Simulation summary

[HSE06] Na3Th2NpN6 in C2/m: calculated min. direct gap = 2.24 eV, calculated band gap including spin-orbit coupling = 1.88 eV, calculated smallest same-k valence-to-conduction gap with SOC = 1.92 eV